Crystal & Space group & System & Method & Remark & Result \\
\hline
Ta₂Sn₂S₇Se & P3m1 & - & HSE06+D3(BJ) & - & density of states within about 0.4 eV of the Fermi level 0.235 states/eV per atom; shear modulus (Hill average) 33.16 GPa; Young's modulus (Hill average) 81.74 GPa; elastic constant C11 161.6 GPa; elastic constant C12 45.38 GPa; elastic constant C13 15.78 GPa \\
GaScInN3 & P2/m & - & hybrid DFT (HSE06) & - & computed band gap 1.1 eV \\
TiPdGe & P-62m & - & DFT (LDA) & - & computed band gap 0.0 eV \\
In₄P₃As & P3m1 & +1.6% uniaxial strain along [0001] & PET-MAD-S 1.6 (machine-learned potential) & without LO-TO splitting & highest zone-center phonon frequency 324 cm-1 \\
epsilon-titanium monoxide & - & +3% biaxial strain in the (0001) plane & DFT (r2SCAN) & without LO-TO splitting & highest zone-center phonon frequency 539 cm-1 \\
Ta2Ti5 & I4/mmm & - & PET-OMAD-S (machine-learned potential) & - & volume 17 Å³/atom \\
nickel germanide & P4/nmm & -1.5% biaxial strain in the (110) plane & rVV10 & without LO-TO splitting & highest zone-center phonon frequency 285 cm-1 \\
titanium orthosilicate & Cmmm & - & DFT (r2SCAN) & - & mean electron effective mass 0.92 m_e \\
Ta2AuAl & Cmm2 & - & DFT-PBEsol & without LO-TO splitting & highest zone-center phonon frequency 289 cm-1 \\
HfSn4S6Se4 & P3m1 & +1.5% biaxial strain in the (0001) plane & rev-vdW-DF2 & - & computed band gap 0.4 eV \\
InGa₂Al₂As₅ & I4̄m2 & - & DFT (r2SCAN) & - & formation energy -0.5 eV/atom \\
In₂Au₃Sb₅ & R3m & - & DFT-PBEsol & - & density of states within about 0.2 eV of the Fermi level 0.553 states/eV per atom \\